First-principles data

Crystal & Symmetry & Case & Method & Result \\
\hline
Ru2NbSr3O9 & Cmmm & (001) in-plane biaxial strain of +1% & revPBE & D(E) averaged from about 0.4 eV below to about 0.4 eV above EF 0.365 states/eV per atom; spin polarisation in the vicinity of the Fermi level -34.46 %; maximum site-projected spin moment 0.966 μ_B \\
GeSi2C3 & Cm & - & optB88-vdW & D(E) averaged from about 0.4 eV below to about 0.4 eV above EF 0.192 states/eV per atom \\
ZnTe & Cmcm & on the lattice of FeTe & TPSS & D(E) averaged from about 0.4 eV below to about 0.4 eV above EF 0.220 states/eV per atom \\
Ti7C3N4 & I4mm & - & WC & D(E) averaged from about 0.4 eV below to about 0.4 eV above EF 0.313 states/eV per atom \\